First-principles data

At the r²SCAN shifted to the HSE06 gap level, Li2Ba2PuO6 (R-3m) shows a calculated onset above band gap of 0.15 eV, an onset of direct absorption at 10 per μm of 4.20 eV, a direct absorption at 589 nm of 0.00 per μm and an efficiency of an ideal solar cell 0.5 μm thick by direct absorption of 3.7 %.
At the r2SCAN level, Rh2Nb4Ta5 (C2/m) shows a permittivity at 633 nm (ε1) of -10 and a permittivity at 633 nm (ε2) of 29.
According to r²SCAN+U, V2ZnCaO6 (P-1) has an other spins edge below the valence band top of 2.28 eV and an other spins edge above the conduction band bottom of 0.74 eV.
At the r2SCAN level, Ta3ScCa4N8 (R-3m) shows a colour CIELAB (L*) of 47, a colour CIELAB (a*) of -3, a colour CIELAB (b*) of -20 and a colour CIELAB (C*) of 20.